First-principles data

alpha-Al2O3 (space group R-3c), interstitial Pt, charge -1, spin 1/2, about C1 symmetry, nucleus: Al with 5 O at 1.84 to 1.94 Å, 2.29 Å from the atom with the most spin by HSE06 (remark: this charge is never the stable one; the isotropic part lacks core polarization) → ²⁷Al Fermi contact coupling A_iso 178 MHz, axial part b of the aluminum-27 hyperfine interaction (A∥ = A_iso + 2b) 9.72 MHz
aluminum nitride AlN, magnesium–zirconium defect pair (Mg_Al–Zr_Al), charge -1, spin 1/2, about Cs symmetry, nucleus: Al with 4 N at 1.86 to 1.91 Å, 3.3 Å from the atom with the most spin, mean of 2 alike by DD-PBE0 on HSE06 geometries (remark: the isotropic part lacks core polarization) → ²⁷Al Fermi contact coupling A_iso 11.5 MHz, axial part b of the aluminum-27 hyperfine interaction (A∥ = A_iso + 2b) 1.22 MHz